- Ta$_2$AlC [#194], Sc atom occupying a Ta lattice site: r²SCAN atomic magnetic moment of scandium 0 Bohr magnetons, V$_{rel}$ 3.4 Å^3, closest Sc-C contact 2.23 angstrom, closest Sc-Al contact 2.84 angstrom